{"compound": "trigonal Y9Al3S2O", "space_group": "P-3m1", "method": "DFT (LDA)", "remark": "doubtful: it includes the strain energy of another functional's geometry", "energy of mixing from Y3AlO and Y3AlS in the Pm-3m structure [meV/atom]": 6.005}